Within r2SCAN, Zr3Fe3GaGe2 [P-62m, #189] is found to have a largest spin magnetic moment in an atom-centered sphere of 2.80 μB.

Within r2SCAN, Mg2FeIrAs2 [P-1, #2] is found to have a largest spin magnetic moment in an atom-centered sphere of 2.77 μB.

Within r2SCAN, Zr5TaFe4 [P4/mmm, #123] is found to have a largest spin magnetic moment in an atom-centered sphere of 1.62 μB.

Within r2SCAN, KCuCdF6 [Imma] is found to have a largest spin magnetic moment in an atom-centered sphere of 1.17 μB, a mean spin-splitting energy over the uppermost 1 eV of the occupied bands of 0.017 eV, a splitting between spin-up and spin-down bands averaged over the bottom 1 eV of empty states of 0.011 eV and an energy of the most stable non-altermagnetic spin configuration with respect to the most stable altermagnetic one of 4.6 meV per magnetic atom.